[DFT-LDA] HfVS4, nanosheet, in-plane uniaxial ε = +1.6%, ⊥ shortest lattice translation: DOS near EF (about ±0.2 eV) = 0.531 states/eV per atom, spin polarization near EF = 62.27 %, max. atomic spin moment ms = 0.821 μ_B
[PBE+U] tetragonal Cu2CdHfO4 in P4mm: DOS near EF (about ±0.2 eV) = 0.195 states/eV per atom
[DFT (PBE)] orthorhombic Na2AgF4 in Cmmm (remark: doubtful: the average over energy may be far from the value at the Fermi level itself, and can even change the other way): DOS near EF (about ±0.2 eV) = 0.687 states/eV per atom
[DFT (PBE)] hexagonal V4P2O in P-6m2, at a pressure of 10 GPa: DOS near EF (about ±0.2 eV) = 1.088 states/eV per atom
[WC] trigonal FeCoNi in P3m1: DOS near EF (about ±0.2 eV) = 1.302 states/eV per atom, mean carrier speed at the Fermi energy = 2.412 10⁵ m/s, spin polarization near EF = -55.36 %, max. atomic spin moment ms = 2.278 μ_B
[TPSS] Ba2OsAlS6 in Fm-3m: DOS near EF (about ±0.2 eV) = 0.786 states/eV per atom
[DFT (PBEsol)] tetragonal ScGaN2 in P4/mmm (remark: doubtful): DOS near EF (about ±0.2 eV) = 0.033 states/eV per atom
[WC] TaMo2CN2 in Amm2: DOS near EF (about ±0.2 eV) = 0.370 states/eV per atom
[DFT (PBEsol)] monoclinic Co3NiGeSi3 in Pm, constrained to the Pt3NiGeSi3 lattice: DOS near EF (about ±0.2 eV) = 0.605 states/eV per atom
[DFT (PBE)] orthorhombic Pt2GeSi in Pmn2_1, +3% (001) biaxial strain: DOS near EF (about ±0.2 eV) = 0.272 states/eV per atom, strain energy = 18.10 meV atom⁻¹, direction-averaged in-plane stress σip (positive for tension) = 5.609 GPa
[r2SCAN meta-GGA] WC-type NbN in P-6m2, -0.5% biaxial strain in the (0001) plane: DOS near EF (about ±0.2 eV) = 0.082 states/eV per atom, strain energy = 1.341 meV atom⁻¹, direction-averaged in-plane stress σip (positive for tension) = -3.921 GPa
[DFT (PBEsol)] trigonal SrCu2As2 in P-3m1: DOS near EF (about ±0.2 eV) = 0.659 states/eV per atom
[DFT (PBEsol)] rock-salt SiC: DOS near EF (about ±0.2 eV) = 0.138 states/eV per atom, total energy with respect to the R3m structure = 654.7 meV atom⁻¹
[DFT-LDA] β-NiAl: DOS near EF (about ±0.2 eV) = 0.394 states/eV per atom, mean carrier speed at the Fermi energy = 7.306 10⁵ m/s, intraband plasma frequency ωp (isotropic average) = 7.425 eV, directionally averaged resistivity–mean free path product = 7.147 10⁻¹⁶ Ω m²
[DFT (PBEsol)] tetragonal YCoGa5 in P4/mmm: DOS near EF (about ±0.2 eV) = 0.293 states/eV per atom
[DFT (PBE)] hexagonal K2HgAs in P6_3/mmc, +2% biaxial strain in (10-10), no Poisson relaxation: DOS near EF (about ±0.2 eV) = 0.456 states/eV per atom